DFT results

rubidium dysprosium sulfide (RbDyS$_{2}$) (R-3m, rhombohedral) was studied in r2SCAN+rVV10, where its first moment of the normalized rubidium partial phonon density of states equals 86 cm-1, its first moment of the normalized dysprosium partial phonon density of states equals 107 cm-1 and its first moment of the normalized sulfur partial phonon density of states equals 223 cm-1.